compound  symmetry  system  method  remark  200 K lattice thermal conductivity [W/m·K]  400 K lattice thermal conductivity [W/m·K]  600 K lattice thermal conductivity [W/m·K]
GaAs  -  Br-on-As substitution, defect charge +2, concentration 1e20 cm⁻³, carrier-phonon scattering not included  r²SCAN + T-matrix and Boltzmann transport  this method missed its lab check on dopants that give free carriers; the defect's scattering is probably a little low  33.7  19.5  13.7
BN  F-43m  interstitial Na, charge +1, no free-carrier scattering, 1e20 defects/cm³  PBEsol (partly with r²SCAN force constants) + T-matrix and Boltzmann transport  the same calculation in r2SCAN missed its lab check on dopants that give free carriers; the defect's scattering is probably a little low  604  257  211
diamond-cubic Ge  -  point defect Zn_i, N_defect = 1E+20 cm-3, zero defect charge  PBEsol (partly with r²SCAN force constants) + T-matrix and Boltzmann transport  the same calculation in r2SCAN missed its lab check; from a small supercell, whose images affect the defect strongly; the host's gap nearly or wholly closes in this functional; sensitive to a small gap between the defect's levels  44.8  24.5  16.7
wurtzite ZnO  -  point defect Se_O, uncharged defects at 1E20/cm3, mean over crystal directions  PBEsol (partly with r²SCAN force constants) + T-matrix and Boltzmann transport  the same calculation in r2SCAN missed its lab check  44.3  22.5  14.7
4H-SiC  -  point defect H_i, 4H host, orientation-averaged, 1×10²⁰ defects per cm³ in charge state +1, scattering by free electrons and holes omitted  r²SCAN + T-matrix and Boltzmann transport  this method missed its lab check on dopants that give free carriers; the defect's scattering is probably a little low; rough, as an atom is too loosely held to be harmonic  412  169  110
α-Ga2O3  R-3c  point defect P_O, defect charge -1, conc. 1E20 cm-3, w/o free-carrier scattering, directional avg.  r²SCAN + T-matrix and Boltzmann transport  this method missed its lab check on dopants that give free carriers; the defect's scattering is probably a little low  19.1  9.74  6.71
c-Si  -  point defect Pt_Si, charge state +1, 1 unpaired electron, free-carrier scattering neglected, defect concentration 1 × 10²⁰ cm⁻³  PBEsol (partly with r²SCAN force constants) + T-matrix and Boltzmann transport  the same calculation in r2SCAN missed its lab check on dopants that give free carriers; leaves out scattering by the defect's spin or reorientation; rough, as its electronic state depends on the k-points  47.8  31.1  23.4
rock-salt MgO  -  point defect Al_i, N_defect = 1e20 cm^-3, charge state +3, free-carrier scattering omitted  r²SCAN + T-matrix and Boltzmann transport  this method missed its lab check on dopants that give free carriers; the defect's scattering is probably a little low  42.8  25.4  18.0